First-principles data

the gas-phase ligand exchange via proton transfer TaCl<sub>5</sub> + (CH<sub>3</sub>)<sub>3</sub>CNH<sub>2</sub> → Ta((CH<sub>3</sub>)<sub>3</sub>CNH)Cl<sub>4</sub> + HCl was studied in PW6B95-D3(BJ)//ωB97X-D3(BJ) (remark: the same calculation in ωB97M-V missed its lab check on transition metals' reaction enthalpies), where its enthalpy change from reactants to products at 298 K equals 17.0 kJ/mol. Within r²SCAN-D4//PBE0-D3(BJ), the gas-phase reaction GaMe2(NHMe) → GaHMe2 + HN=CH2 (remark: not checked against measurements) is found to have a reaction enthalpy change, ΔH<sub>rxn</sub> (298 K) of 163.5 kJ/mol. the gas-phase reaction Hdmap → CH3C(CH2)OH + HN(CH3)2 (Hdmap: 1-dimethylamino-2-propanol) was studied in r²SCAN-D4//PBE0-D3(BJ) (remark: not checked against measurements), where its molar enthalpy of reaction at 298 K equals 59.1 kJ/mol. Within ωB97M(2)//PBE0-D3(BJ), the gas-phase reaction SnMe4 + H2O → SnMe3(OH) + CH4 (remark: not checked against measurements) is found to have a reaction enthalpy change, ΔH<sub>rxn</sub> (298 K) of -53.6 kJ/mol. the gas-phase reaction GeCl3(OiPr) → GeCl3(OH) + propene was studied in r²SCAN-D4//PBE0-D3(BJ) (remark: not checked against measurements), where its reaction enthalpy change, ΔH<sub>rxn</sub> (298 K) equals 71.0 kJ/mol. the gas-phase reaction WOCl → WO + Cl was studied in optB88-vdW//PBE0-D3(BJ) (remark: spin-orbit coupling is treated only roughly; a ground state's spin is unsure), where its molar enthalpy of reaction at 298 K equals 434.2 kJ/mol. Within PBE0-D3(BJ), the gas-phase reaction CH3C(CH2)NH2 → CH3C(CH2)NH + H is found to have a molar enthalpy of reaction at 298 K of 362.7 kJ/mol and an entropy change on reaction at a temperature of 298 K and a pressure of 1 bar of 115 J/(mol K). ZrF<sub>4</sub> + AlH(CH<sub>3</sub>)<sub>2</sub> → ZrHF<sub>3</sub> + Al(CH<sub>3</sub>)<sub>2</sub>F (gas-phase ligand exchange) was studied in PW6B95-D3(BJ)//ωB97X-D3(BJ) (remark: not checked against measurements), where its enthalpy change from reactants to products at 298 K equals 23.7 kJ/mol. the gas-phase reaction Hf(iPr)(NMe2)3 → HfH(NMe2)3 + propene was studied in r²SCAN-D4//PBE0-D3(BJ) (remark: not checked against measurements), where its reaction enthalpy change, ΔH<sub>rxn</sub> (298 K) equals 100.3 kJ/mol. Within PBE0-D3(BJ), the gas-phase reaction VO(OiPr)3 → VO(OH)(OiPr)2 + propene (remark: not checked against measurements) is found to have a reaction enthalpy change, ΔH<sub>rxn</sub> (298 K) of 84.0 kJ/mol and a reaction entropy at a temperature of 298 K and a pressure of 1 bar of 197 J/(mol K). the gas-phase reaction Nb(NMe2)5 + SiH4 → NbH(NMe2)4 + SiH3(NMe2) was studied in ωB97M-V//PBE0-D3(BJ) (remark: not checked against measurements), where its reaction enthalpy change, ΔH<sub>rxn</sub> (298 K) equals 14.5 kJ/mol, its ΔG (298 K, 1 bar) equals -6 kJ/mol, its ΔG (500 K, 1 bar) equals -19 kJ/mol and its ΔG (700 K, 1 bar) equals -31 kJ/mol. Within r²SCAN-D4//ωB97X-D3(BJ), the gas-phase ligand exchange HfI4 + SiH3N(CH3)2 → Hf(N(CH3)2)I3 + SiH3I (remark: not checked against measurements) is found to have an enthalpy change from reactants to products at 298 K of 11.5 kJ/mol.